Formula; Case; Method; Remark; Average segregation energy per solute atom relative to the most stable site in bulk NiAl (negative if bound) [eV]
oxygen-containing Σ75 asymmetric boundary (3 4̄ 0)/(2 1̄1 10) (52.2° misorientation) in NiAl (CsCl type); most stable arrangement found, 1.63 solute atoms per nm²; r2SCAN; "not checked against measurements; the solute changed the boundary's structure; a lower structure may exist; may depend on the cell's size"; -2.76